DFT results

We ran HSEsol+SOC on the (100) surface of CaPt3P [I4mm] (6.0 Å film) (remark: doubtful: it includes the strain energy of another functional's geometry) and found that its specific surface energy is 1.40 J/m^2.
We ran GW (G0W0 from r2SCAN) on Ga substituting for Al in AgZn2AlTe4 [I-42m] (1 in 4) and found that its calculated widest band gap in the vicinity of the Fermi level is 1.914 eV and its calculated gap between the highest occupied and lowest unoccupied levels is 1.914 eV.
When I substituting for Se in Hg4S2SeTe [Pmm2] (1 in 4) is calculated with DFT-r2SCAN, the calculated gap between the highest occupied and lowest unoccupied levels is 0.000 eV.
When In substituting for Zn in MgZnRhO4 [Imma] (1 in 4) is calculated with DFT-r2SCAN, the lattice constant a is 5.939 Å, the b lattice parameter is 6.119 Å, the lattice parameter c is 8.442 Å, the mean dopant–neighbour distance over the 4 closest atoms is 2.047 Å and the per-atom volume change ΔV/V0 is 2.047 %.
We ran DFT-HSE06 on a neutral vacancy on the gold sublattice (V_Au) (site 3 of 4) in calcium gold aluminum silicide CaAu4Al8Si [P4mm] (28-atom cell, from the pure elements) (remark: doubtful: it includes the strain energy of another functional's geometry) and found that its formation energy E_f is 2.94 eV.
When Pt5Zn4Ga intermetallic [P4/mmm] is calculated with DFT-PBEsol, the electronic density of states near the Fermi level (within about 0.2 eV) is 0.230 states/eV per atom, the Voigt–Reuss–Hill shear modulus is 68.58 GPa, the Hill-averaged Young's modulus is 184.9 GPa, the elastic tensor component C11 is 335.1 GPa, the elastic tensor component C12 is 111.2 GPa and the elastic tensor component C13 is 172.1 GPa.
We ran DFT-PBEsol on the cesium potassium vanadium nitride Cs3KV4N8 [P-4m2] and found that its formation energy is -0.88 eV atom⁻¹.
When Nb2SC MAX phase is calculated with DFT-r2SCAN, the formation energy is -0.98 eV atom⁻¹.